First-principles data

Formula  Space group  System  Method  Remark  Result
MnRu2Zn  No. 225  -  MACE-MPA-0 (machine-learned potential)  not the ground state  v_L (polycrystal) 5.741 km/s; aggregate shear-wave velocity V_S 2.969 km/s; Debye temperature from elastic constants 415.9 K
monoclinic CBr4  No. 15  -  HSE06+D3(BJ)  -  lowest zone-center optical phonon frequency (negative if imaginary) 12.76 1/cm
CuSiBiS  R3m  -  MACE-MPA-0+D3(BJ) (machine-learned potential)  -  lowest zone-center optical phonon frequency (negative if imaginary) 44.79 1/cm
AuCl3  No. 14  ε_biax = +1% in the (001) plane, all other strains zero  HSE06+D3  -  calculated band gap 2.62 eV
Zr2W2N3  No. 12  -  r2SCAN  -  DOS within ~0.2 eV of E_F 0.242 states/eV per atom
Au5InF8  R-3m  -  r2SCAN  -  heat of formation -0.98 eV atom⁻¹
SnGe2Br6  No. 12  -  rSCAN  doubtful  harmonic mean of the directional hole effective masses 1.592 m₀
Ag7Si2  No. 164  -  PET-OMat-S (machine-learned potential)  -  bulk modulus 87 GPa
Na2Ba2UO2S4  No. 2  +2.4% [001] uniaxial strain  r2SCAN  -  harmonic mean of the directional hole effective masses 1.599 m₀
Sb6SeTe8  No. 156  -  HSE06  -  calculated band gap 0.36 eV
CsRbSn2O3  No. 166  strained +1.2% in shear between [1-100] and [0001]  HSE06  -  average nearest-neighbor distance ⟨d_NN⟩ 2.365 Å; shortest O nearest-neighbour distance 2.049 Å; maximum first-shell bond length around oxygen 2.052 Å
BaScAgSe3  No. 11  (001) in-plane biaxial strain of +1.6%  SCAN0  -  calculated smallest valence-to-conduction band gap at the same k-point 2.586 eV